monoclinic Pt$_{7}$Co$_{5}$ (#8), Co-site Ir (site 4 of 5), 1/15 substitution / r2SCAN / DOS within ~0.4 eV of E$_{F}$: 0.825 states/eV per atom / near-E$_{F}$ spin polarization: -40.58 % / total spin magnetic moment of the cell: 36.17 Bohr magnetons / max. atomic spin moment m$_{s}$: 2.268 Bohr magnetons
rhombohedral Al$_{4}$Ag$_{3}$ (#146), neutral antisite Ag on the Al sublattice (site 1 of 2), Al-rich environment, 28 atoms per supercell / vdW-DF2 (remark: doubtful: it includes the strain energy of another functional's geometry) / formation energy E$_{f}$: -0.04 eV